First-principles data

Compound & Space group & Case & Method & Remark & Result & measured \\
\hline
orthorhombic NiInSn & Ima2, no. 46 & - & PBEsol & - & computed energy band gap 0.0 eV & - \\
tetragonal GeTe$_{2}$ (germanium ditelluride) & P4$_{1}$2$_{1}$2, no. 92 & - & r2SCAN & without LO-TO splitting & highest phonon wavenumber at q = 0 (without LO–TO splitting) 244 1/cm & - \\
Na8SeS3 & Pm-3m & - & PBEsol & - & volume 24 A^3/atom & - \\
BaSnN2 & I-42d & - & SOGGA & - & bulk modulus B 88 GPa & - \\
rhombohedral CaCu$_{4}$P$_{2}$ & R$\bar{3}$m, no. 166 & -0.5% (0001) biaxial strain & HSE06 & - & volume 15 A^3/atom & - \\
KNaPb2Br6 & R3 & +0.8% uniaxial strain along [1-100] & PBEsol & without LO-TO splitting & highest phonon wavenumber at q = 0 (without LO–TO splitting) 145 1/cm & - \\
cubic ScZrRuRh & F$\bar{4}$3m, no. 216 & - & r2SCAN & - & electronic density of states near the Fermi level (within about 0.2 eV) 0.334 states/eV per atom; average electron speed at the Fermi level 4.099 10⁵ m/s & - \\
trigonal Cd$_{5}$HgS$_{4}$Se$_{2}$ & P3m1, no. 156 & - & GLLB-SC & - & computed energy band gap 1.2 eV & - \\
tetragonal Na$_{2}$HgTe$_{2}$ & I4/mmm, no. 139 & - & r2SCAN+D3(BJ) & - & volume 36 A^3/atom & - \\
monoclinic Ca$_{3}$NF$_{3}$ & P2$_{1}$/m, no. 11 & - & HSE06 & - & first-shell ⟨d⟩ at the Ca site 2.419 angstrom & - \\
tetragonal Ir$_{2}$RhCu & P4mm, no. 99 & - & r2SCAN & - & 300 K lattice-scattering resistivity in the basal plane 6.859 μΩ-cm; e-ph resistivity at 300 K (I ∥ c) 7.300 μΩ-cm; λ$_{ep}$ 0.233; electron mean free path at 300 K 11.09 nm & - \\
GeBiTe2Se & C2 & -0.5% biaxial strain in the (001) plane & PET-OMat-S+D3(BJ) (machine-learned potential) & - & volume 31 A^3/atom & - \\
tetragonal Hf$_{2}$TiSiO$_{8}$ & I$\bar{4}$m2, no. 119 & - & r2SCAN & - & modulus of rigidity (Hill average) 83.58 GPa; aggregate Young's modulus Y (VRH) 223.5 GPa; highest Γ-point phonon frequency of the simulation cell 974.7 1/cm; E$_{mix}$ (ref. HfSiO$_{4}$ and HfTiO$_{4}$, both I41/amd) 11.80 meV/atom; Poisson's ratio (Voigt–Reuss–Hill average) 0.337; aggregate compressional wave velocity V$_{P}$ 7.059 km/s & - \\
monoclinic ordered CoPSe$_{0.5}$S$_{0.5}$ & P2$_{1}$, no. 4 & - & PBEsol & - & volume 13 A^3/atom & - \\
monoclinic La$_{2}$Sn$_{2}$S$_{3}$OCl$_{2}$ & Pm, no. 6 & - & MACE-MPA-0 (machine-learned potential) & without LO-TO splitting & highest phonon wavenumber at q = 0 (without LO–TO splitting) 399 1/cm & - \\
tetragonal Cu$_{2}$HgPbS$_{4}$ & I$\bar{4}$2m, no. 121 & - & rVV10 & - & volume 23 A^3/atom & - \\
rhombohedral Li$_{3}$VS$_{3}$Se & R3m, no. 160 & - & PBEsol & - & frequency of the lowest Γ-point optical mode (negative values denote imaginary frequencies) 60.48 1/cm; mean clamped-ion dielectric constant 3.382; static refractive index n(0) averaged over directions 1.839; birefringence Δn (n$_{e}$ − n$_{o}$) 0.041 & - \\
tetragonal TiW & P4/nmm, no. 129 & - & PET-OMAD-S (machine-learned potential) & - & modulus of rigidity (Hill average) 51.47 GPa; aggregate Young's modulus Y (VRH) 139.6 GPa; C11 256.6 GPa; C12 135.9 GPa; C13 126.5 GPa; C33 190.1 GPa & - \\
cubic ZnZrIrNi & F$\bar{4}$3m, no. 216 & - & HSE06 & - & computed energy band gap 0.0 eV & - \\
tetragonal TaPd$_{2}$Ga & P4/mmm, no. 123 & - & PBEsol & - & ρλ figure of merit for basal-plane transport 7.784 10⁻¹⁶ Ω m²; Poisson's ratio (Voigt–Reuss–Hill average) 0.351; aggregate compressional wave velocity V$_{P}$ 4.725 km/s; polycrystalline shear wave velocity 2.263 km/s; θ$_{D}$ from the mean sound velocity 307.4 K & - \\
trigonal CdZn$_{5}$Te$_{6}$ & P3m1, no. 156 & lattice fixed to that of MgZn$_{5}$Te$_{6}$ & PBEsol & doubtful & mean clamped-ion dielectric constant 8.999; static refractive index n(0) averaged over directions 3.000 & - \\
monoclinic C$_{2}$BiO$_{3}$ & C2/m, no. 12 & - & r2SCAN+D3(BJ) & - & volume 14 A^3/atom & - \\
rhombohedral RaSrSTe & R3m, no. 160 & - & optPBE-vdW & - & E$_{f}$ -2.0 eV atom⁻¹ & - \\
Ni2AuGa & Fm-3m & - & LDA & - & electronic density of states near the Fermi level (within about 0.2 eV) 0.560 states/eV per atom; average electron speed at the Fermi level 5.580 10⁵ m/s & - \\
tetragonal CuTa$_{2}$Sb$_{3}$ & P$\bar{4}$m2, no. 115 & - & r2SCAN & - & theoretical density 11.12 g cm⁻³; mean nearest-neighbour (NN) spacing 2.791 angstrom; unit-cell parameter a 3.758 angstrom; lattice constant c 8.361 angstrom; average of the 9 shortest interatomic distances from the Ta site 2.875 angstrom & - \\
tetragonal Rh$_{5}$Cd & P4/mmm, no. 123 & - & PET-OMAD-S (machine-learned potential) & - & volume 14 A^3/atom & - \\
tetragonal TiCo$_{2}$Al$_{2}$ & I4/mmm, no. 139 & - & EAM (force field) & - & modulus of rigidity (Hill average) 34.44 GPa; aggregate Young's modulus Y (VRH) 92.64 GPa; C11 172.6 GPa; C12 70.17 GPa; C13 92.53 GPa; C33 93.63 GPa & - \\
orthorhombic InGa$_{4}$Sb$_{3}$Te$_{3}$ & Pmm2, no. 25 & - & r2SCAN & doubtful & CBM effective mass 0.17 m_0 & - \\
monoclinic MoP$_{2}$ (molybdenum diphosphide) & C2/m, no. 12 & - & LDA & - & electronic density of states near the Fermi level (within about 0.2 eV) 0.222 states/eV per atom & - \\
rock-salt zinc(II) oxide & - & shear strain of +5.4% between the [110] and [001] directions & rMGGAC & - & computed energy band gap 1.6 eV & unstrained ZnO (P63mc): band gap = 3.2 eV (300 K) \\
tetragonal TiRh$_{4}$ & I4/m, no. 87 & - & HSE06 & doubtful: it includes the strain energy of another functional's geometry & E$_{f}$ -0.6 eV atom⁻¹ & - \\
rhombohedral GeHfO$_{3}$ & R3m, no. 160 & - & r2SCAN & - & hole effective mass (harmonic mean over directions) 1.518 m_0; highest Γ-point phonon frequency of the simulation cell 820.2 1/cm & - \\